First-principles data

Within DFT-PBEsol, Ti substituting for Co at the coincidence interface of Si-terminated CoSi$_2$(111) with Ta-terminated WC-type TaN(0001) (Γ = 1/0.86 atoms/nm², 7:12 interface supercell, twisted by 10.9°, TaN lattice strained -2.2% and -2.2%) (remark: not checked against measurements; an idealized interface, with no sites tried inside the TaN) is found to have a segregation energy from its most stable form, off the lattice sites beside an empty Co site, in bulk CoSi2 (negative if bound) (most stable site) of -0.62 eV.
substitutional Ta on Co sites at the Σ11 (113)[1-10] symmetric tilt grain boundary of fluorite-type CoSi$_2$ (substituted for Co where the boundary is most open, one solute atom per 0.94 nm² of grain boundary) was studied in DFT-r2SCAN (remark: not checked against measurements), where its segregation energy from its most stable form, off the lattice sites beside an empty Co site, in bulk CoSi2 (negative if bound) equals -1.55 eV.